First-principles data

methylated a-SiO2 slab modeling SiOCH, bearing 2.8 Si-CH3 groups and 1.4 OH groups per nm², inhibitor layer of bis(dimethylamino)dimethylsilane (bound by SiMe2(NMe2)2 + H* → SiC4H12N* + C2H7N), surface cell area 1.45 nm² / r2SCAN+rVV10 (remark: this method missed its lab check on layers' densities and losses; another form might fill its gaps; one patch of a glass that a learned potential made; the slab may have a lower form) / saturation uptake per unit area, until sites run out or further molecules gain over 0.5 eV less than the first 0.7 molecules per nm²
a-Al2O3 (7.2 OH/nm²), inhibitor layer of aniline (bound by aniline + OH* → C6H6N* + H2O), surface cell area 1.11 nm² / rev-vdW-DF2//r2SCAN+rVV10 (remark: r2SCAN+rVV10 missed its lab check on layers' densities and losses; one patch of a glass that a learned potential made; the full layer is unfavourable at 200 °C and 100 Pa; the slab has a lower form) / saturation uptake per unit area, until sites run out or further molecules gain over 0.6 eV less than the first 4.5 molecules per nm²